[SevenNet-l3i5 (machine-learned potential)] Nb-Co-Ni-Al compound NbCoNiAl [F-43m, cubic], at 1.5 GPa: atomic volume = 13.2 Å³ per atom
[DFT-LDA] AgAlSnS4 (silver aluminum tin sulfide) [I-4, tetragonal]: E_form = -0.68 eV per atom